First-principles data

Task: estimate the optB88-vdW result for Pb4Si7C (Pm) (on the lattice of Sn4Si7C).
Answer: electronic density of states near the Fermi level (within about 0.4 eV) 0.214 states/eV per atom

Task: estimate the PET-OMat-S (machine-learned potential) result for Sn4Se3Te (Cmmm) (+2.4% biaxial strain in the (010) plane, other dimensions held).
Answer: E_strained − E_unstrained 11.97 meV per atom and mean in-plane stress σ∥ (positive = tensile) 2.565 GPa

Task: estimate the GGA-PBEsol result for Nd2FeCrO6 (P4/mmm).
Answer: average volume per atom 10.8 A^3/atom

Task: estimate the PET-OMAD-S (machine-learned potential) result for Lu3AlO6 (Cmc2_1) (+3.6% biaxial strain in the (100) plane).
Answer: E_strained − E_unstrained 18.67 meV per atom and mean in-plane stress σ∥ (positive = tensile) 6.477 GPa

Task: estimate the HSE06 hybrid DFT result for RbCo3O6 (C2/m) (-2% biaxial strain in the (010) plane).
Answer: net magnetic moment μ 0.20 μB per atom

Q: What does r2SCAN meta-GGA give for Ca3Fe2PbO9 (P-3m1)?
A: The electronic density of states near the Fermi level (within about 0.4 eV) is 0.131 states/eV per atom, the spin polarisation in the vicinity of the Fermi level is 17.95 % and the highest spin magnetic moment among all atomic sites is 2.755 μB.

Q: What does HSE06 hybrid DFT give for cesium dichlorobromide (P6_3/mmc) (+3% biaxial strain in the (0001) plane, other dimensions held)?
A: The calculated Eg is 4.00 eV.

Task: estimate the HISS result for Hf4CN2 (P1) (P1 order with 25% unlike pairs).
Answer: electronic density of states near the Fermi level (within about 0.4 eV) 0.228 states/eV per atom